Calculated properties

At the r²SCAN on HSE06 geometries level, a substitutional Os impurity at the Zr site in monoclinic ZrO<sub>2</sub> [No. 14] (charge 0, spin 1, about C1 symmetry, nucleus: Zr with 7 O at 2.04 to 2.31 Å, 3.41 Å from the atom with the most spin) (remark: hardly checked against measurements for such a metal; the isotropic part is numerically unsure by about 3 MHz; the isotropic part lacks core polarization; in a test radical the isotropic part was over 25% off the all-electron value) shows an isotropic ⁹¹Zr hyperfine coupling a of -6.00 MHz.